BaSr2CaO4 (P4/mmm, tetragonal) was studied in HSE06 hybrid DFT, where its Hill shear modulus equals 54.32 GPa, its E_VRH equals 135.4 GPa, its VRH Poisson's ratio equals 0.247, its speed of sound (longitudinal, polycrystalline) equals 5.733 km/s, its transverse sound velocity vt of the polycrystalline aggregate equals 3.324 km/s and its Debye temperature from elastic constants equals 422.3 K.

A substitutional P impurity at the C site in rock-salt niobium monocarbide (Fm-3m, cubic) (1 in 27) was studied in r2SCAN meta-GGA, where its mean density of states in a window of roughly ±0.4 eV centred on EF equals 0.366 states/eV per atom.